Simulation summary

Compound & Space group & Case & Functional & Remark & Result \\
\hline
(110) surface of tungsten, initially bare, with 28.3 hydrogen atoms added per square nanometer & - & recoil ejection of H from the surface, H recoil perpendicular to and away from the surface, outermost site, 1 H–W surface bond, cell area 0.85 nm², 0 K & DFT (r2SCAN) & - & interatomic distance in the H–W bond to the surface before momentum transfer 1.73 Å; net Bader charge of the kicked hydrogen atom prior to recoil -0.17 e; average Bader charge on the bonded W neighbours prior to recoil 0.55 e \\
a free-standing (001) film of 6 cation layers cut from monoclinic (P21/c) ZrO2 & - & at +1.5% biaxial strain, bare & HSE06 on r2SCAN+rVV10 geometries & not checked against measurements; the k-mesh can miss a band edge & two-surface average ionization energy (IE) 7.90 eV; χ (mean of both faces) 2.89 eV; theoretical band gap (counting any surface states) 5.01 eV \\
the gas-phase dissociation WO(NMe2)2 → W(NMe2)2 + O & - & - & PBE0-D3(BJ)//ωB97X-D3(BJ) & not checked against measurements; a ground state's spin is unsure & bond dissociation energy at 0 K 7.83 eV \\
an O vacancy with added N near the interface of amorphous Al2O3 on amorphous InGaZnO4 & - & 2.0 Å into the amorphous Al2O3 from interface 1 & hybrid DFT (HSE06) & one site in one model; the glass itself may hold the carrier; includes a wider rearrangement of the stack; this method missed its lab check & (+2/-1) charge transition level above the a-InGaZnO$_{4}$ VBM 1.79 eV \\
a-InGaZnO$_{4}$ cooled at a rate of 270 × 10¹² K/s & - & O atom (bonded to 3 Ga and 1 Zn at 1.91 to 2.12 Å), pristine structure from quench run 8 & DFT (r2SCAN) & such values missed their lab check; a learned potential made the glass & ¹⁷O quadrupole coupling constant (C_Q) -3.24 MHz; electric field gradient asymmetry parameter 0.15 \\
Ti (titanium) & P6$_{3}$/mmc & N interstitial defect (N$_{\mathrm{i}}$), most favorable position, N 6-fold coordinated by Ti, with respect to N in gaseous N$_{2}$ & r2SCAN+rVV10 on rescaled r2SCAN geometries & the same calculation in r2SCAN missed its lab check on heats of solution & energy of solution ΔE$_{sol}$ (ZPE not included) -4.37 eV; solution energy with zero-point vibrational energy (ZPVE) evaluated at the r2SCAN level -4.35 eV \\
clean TiN(100) & - & reaction [C4H9S]* + Ru(dmbd)(CO)3 → [C4H9S]Ru(dmbd)(CO)2* + CO (Ru(dmbd)(CO)3 = tricarbonyl(2,3-dimethylbutadiene)ruthenium) at a full inhibitor layer of butanethiol (bound by BuSH → C4H9S* + ½ H2; 5.6 per nm²), 1.78 nm² of surface per supercell & rev-vdW-DF2//r2SCAN+rVV10 & not checked against measurements; from a constrained structure, not a true saddle; its electronic state is in doubt; the reference layer relaxed to a lower form & transition-state energy relative to the adsorbed state 5.53 eV \\
amorphous 2:1:1 indium-gallium-zinc oxide & - & O atom (of a hydroxyl; neighbours In at 2.20 Å (which has 5 O), In at 2.27 Å (6 O), In at 2.42 Å (6 O); H at 0.970 Å; 0.97 Å from the defect) at interstitial H (charge +1; as a hydroxyl; nearest metals In at 2.6 Å, In at 2.7 Å, In at 2.7 Å, Zn at 2.8 Å and Ga at 3.2 Å), smeared by 1 eV, energy axis anchored to the peak position measured for ZnO & r2SCAN with a full core hole & not checked against measurements; a learned potential made the glass & O K-edge absorption intensity at the top of peak 1 of 2 (as a cross section) 1.41 Mb; X-ray absorption cross-section σ at the 2nd of 2 O K-edge peaks 0.87 Mb \\
monolayer α-In$_{2}$Se$_{3}$ (tetrahedral side down) sliding over monolayer α-In$_{2}$Se$_{3}$ (tetrahedral side up) from the AcBbA BcCaB to the AcBbA CaAbC configuration & - & in-plane lattice strained -1% along both axes, site letters run upward, cations lowercase and anions uppercase & rev-vdW-DF2 & not checked against measurements; a layer's own planes slip at some shifts, so it may keep its form only by symmetry & a (fixed at the monolayer value for the given strain) 4.016 Å; change in the electrostatic potential discontinuity, top-side minus bottom-side vacuum 28.7 mV; switchable vertical polarization in 2D (half the absolute difference in areal dipole density between the two states) 0.127 pC/m \\
Co/Si-terminated CoSi(100) with one Si atom in the outermost plane replaced by Hf & - & - & RPBE on rescaled rev-vdW-DF2 geometries & the same calculation in rev-vdW-DF2 missed its lab check on pure metals; the clean slab may be magnetic & substitutional formation energy E$_{form}$ (Hf supplied by solid hafnium, Si removed to solid silicon) 0.23 eV \\
wurtzite ZnO & P63mc & Ru on Zn's site, in its lowest form at each charge & HSEsol & not checked against measurements & relaxation volume in charge state 0 6.0 Å³; slope of the defect formation energy versus biaxial strain in the (001) plane (tensile positive) for charge state 0 -74 meV/%; strain sensitivity of the defect formation energy under [100] uniaxial tensile stress, signed minimum over orientations (q = 0) -36 meV/%; strain derivative of the defect formation energy for uniaxial stress along [100] (tensile strain positive), charge state 0, maximum over defect orientations -12 meV/% \\
alpha-aluminum oxide & - & native O interstitial (O$_{\mathrm{i}}$), most stable geometry for each charge state & hybrid DFT (HSE06) & not checked against measurements & lowest eigenvalue of the elastic dipole tensor in charge state 0 (positive for lattice expansion) 9.5 eV; median of the three elastic dipole tensor eigenvalues for the defect with charge 0 (positive when the crystal tends to expand) 10.6 eV; maximum eigenvalue of the elastic dipole tensor P$_{ij}$ for q = 0 (positive = expansive) 17.1 eV \\